Crystal & Space group & System & Functional & Density of states within about 0.4 eV of the Fermi level [states/eV per atom] \\
\hline
TiTa₂Mo₅ & No. 139 & Ti_Mo× (next to 8 Mo), 32-atom cell & BEEF-vdW & 0.916 \\
D022 NbPd₃ & - & Ti_Pd (site 2 of 2), 1 in 27 & HSE06 & 0.485 \\